Computed values

MgCd₂SeTe₂ (Cm, No. 8), Va_Te⁰ defect (site 2 of 4), 36-atom simulation cell, with respect to the elemental phases by r2SCAN+D4 → defect formation energy 3.10 eV
Mo₂Si₃C₅ (Imm2, No. 44), (010) surface plane, film thickness 7.6 Å by r2SCAN → surface energy 1.41 J/m2
ordered Cd₀.₃₇₅Hg₀.₆₂₅O (P1, No. 1) by r2SCAN+D3(BJ) → energy of mixing from HgO and CdO in the Pnma structure 11.29 meV/atom
Ag3AsO4 (P-1), neutral O vacancy (site 3 of 4), 32-atom cell, from the pure elements by LDA (remark: doubtful: it includes the strain energy of another functional's geometry) → defect formation energy 1.88 eV
Ti5V3O16 (P1) by r2SCAN → volume 10.5 Å³/atom
Sc2Cu3Al (P63/mmc), neutral Al vacancy, 36-atom cell, from the pure elements by MACE-MPA-0 (machine-learned potential) → defect formation energy 2.48 eV
Y₂ScZn (P4mm, No. 99) by r2SCAN → energy of formation -0.17 eV/atom
ordered Sc₀.₅In₀.₃₇₅Al₀.₁₂₅N (Pmm2, No. 25), P_N defect (site 3 of 6), 1 of 16 replaced by PBEsol → substitution energy 3.07 eV
rock-salt ZrN, (001) surface plane, film thickness 9.1 Å by HSE06 → density of states within about 0.2 eV of the Fermi level 0.362 states/eV per atom
Hf2Zr2VN5 (C2/m) by PBEsol → energy of formation -1.72 eV/atom
CaAgGe₂ (P2₁/m, No. 11), (010) surface plane, film thickness 6.4 Å by PBEsol → surface energy 0.80 J/m2
Mo₃VS₅Se₃ (P3m1, No. 156), Seᵢ⁰ defect, calculated in a cell of 36 atoms by r2SCAN+D3(BJ) → density of states within about 0.4 eV of the Fermi level 0.130 states/eV per atom, spin polarisation near the Fermi level -43.08 %, net spin moment of the cell 2.475 μB, largest spin moment on one atom 0.826 μB
Heusler MgNi₂In (Fm3̄m, No. 225) by r2SCAN → density of states within about 0.4 eV of the Fermi level 0.581 states/eV per atom
Y₄Ir₄Ga (C2/m, No. 12), Irᵢ⁰ defect, calculated in a cell of 27 atoms by optB88-vdW → density of states within about 0.4 eV of the Fermi level 0.573 states/eV per atom
ordered Sn₀.₂Ge₀.₈ (C2/m, No. 12) by HISS (remark: doubtful) → density of states within about 0.4 eV of the Fermi level 0.063 states/eV per atom
PdCu4 (I4/m) by rMS-RPBEl → density of states within about 0.4 eV of the Fermi level 0.335 states/eV per atom